Calculated properties

lithium hydroxide [R3m], under uniaxial strain of -1.5% in the [0001] direction
functional: r²SCAN
static k value: 7.3

Al$_2$AsP [Cm]
functional: PET-OMat-S (machine-learned potential)
remark: without LO-TO splitting
maximum zone-center phonon frequency (no LO-TO splitting): 415 cm^-1

Ti4Ir7Ge6 [Im-3m], on the lattice of Ti4Co7Ge6
functional: GGA-PBE
calculated bandgap energy: 0.00 eV

Al$_2$NiZnZr$_2$ [C2/m], biaxially strained by -3% in the (001) plane
functional: r²SCAN
density of electronic states g(E) within roughly 0.2 eV on either side of the Fermi level: 0.585 states/eV per atom

Ge$_4$Si$_3$Sn [P3m1], biaxially strained by +3.6% in the (0001) plane
functional: GGA-PBE
strain energy E$_s$: 28.10 meV per atom
half-trace of the in-plane stress tensor (compression negative): 4.885 GPa

CLi$_6$Se [P$\bar{6}$m2], at 12 gigapascals
functional: PET-OMat-S (machine-learned potential)
cell volume per atom: 10.8 Å3/atom

Ge$_2$SbScTe$_5$ [P3m1]
functional: DFT-LDA
cell volume per atom: 27.6 Å3/atom

Mn$_2$STe [P$\bar{6}$m2]
functional: PBE+D2
net magnetic moment μ: 0.00 μB/atom

NbO$_4$Ta [Cmmm]
functional: CHGNet 0.3.0 (machine-learned potential)
cell volume per atom: 12.2 Å3/atom

CuIn5O8 [F-43m]
functional: PBEsol+U
density of electronic states g(E) within roughly 0.4 eV on either side of the Fermi level: 0.139 states/eV per atom

AsGa$_3$P$_2$ [I$\bar{4}$m2]
functional: DFT-LDA
elastic tensor component C$_{33}$: 133.3 GPa
elastic tensor component C$_{44}$: 66.20 GPa
ν$_{VRH}$: 0.244
estimated Vickers hardness (empirical correlation): 7.888 GPa
polycrystalline P-wave velocity: 5.737 km s⁻¹
polycrystalline transverse sound velocity: 3.337 km s⁻¹

AlInN$_4$ScY [Cm]
functional: DFT-LDA
electron effective mass m*: 0.40 m0

MoNiSi$_4$ [R$\bar{3}$m]
functional: DFT-LDA
calculated bandgap energy: 0.00 eV

Al$_3$Cu$_3$F$_6$N$_2$ [P$\bar{4}$m2], at 8 gigapascals
functional: GGA-PBE
length of lattice vector a: 3.870 Å
lattice constant c: 9.443 Å
ρ: 4.855 g/cm^3
mean nearest-neighbor separation: 1.936 Å
smallest first-neighbour distance of copper: 2.098 Å
longest Cu–X distance (X = first-shell neighbor): 2.186 Å

Co$_6$Ge$_6$Ti [P6/mmm]
functional: DFT-LDA
density of electronic states g(E) within roughly 0.4 eV on either side of the Fermi level: 0.811 states/eV per atom

bismuth scandate [Pnma], under uniaxial strain of -3% in the [100] direction
functional: GGA-PBEsol
remark: doubtful
harmonic mean of the directional hole effective masses: 1.843 m0

C$_5$HfSi$_4$ [P3m1], keeping the GeSi$_4$C$_5$ lattice
functional: GGA-PBE
calculated smallest direct gap: 1.044 eV

GeO$_6$Si$_2$ [C2], biaxially strained by +3.6% in the (010) plane
functional: DFT-LDA
strain energy E$_s$: 11.54 meV per atom
half-trace of the in-plane stress tensor (compression negative): 4.129 GPa

BaSrHf2O6 [I-42m], -2% biaxial strain in the (110) plane
functional: GGA-PBE
length of lattice vector a: 5.844 Å
lattice constant c: 8.232 Å
ρ: 8.011 g/cm^3
mean nearest-neighbor separation: 2.196 Å
smallest first-neighbour distance of hafnium: 2.052 Å
longest Hf–X distance (X = first-shell neighbor): 2.123 Å

Si$_2$TaZr [Pmc2$_1$]
functional: LAK
density of electronic states g(E) within roughly 0.2 eV on either side of the Fermi level: 0.392 states/eV per atom

MoNi [P4/mmm], biaxially strained by -0.8% in the (001) plane
functional: MACE-MPA-0 (machine-learned potential)
remark: without LO-TO splitting
maximum zone-center phonon frequency (no LO-TO splitting): 211 cm^-1

Ge$_3$SiSn$_6$ [R3m], biaxially strained by +0.8% in the (0001) plane
functional: PBE+SOC
density of electronic states g(E) within roughly 0.2 eV on either side of the Fermi level: 0.120 states/eV per atom

GaSb [Pmmn]
functional: r²SCAN
density of electronic states g(E) within roughly 0.4 eV on either side of the Fermi level: 0.384 states/eV per atom

AgSn2 [Fm-3m]
functional: GGA-PBE
remark: doubtful
density of electronic states g(E) within roughly 0.2 eV on either side of the Fermi level: 0.575 states/eV per atom
average band velocity magnitude at E$_F$: 9.934 10⁵ m/s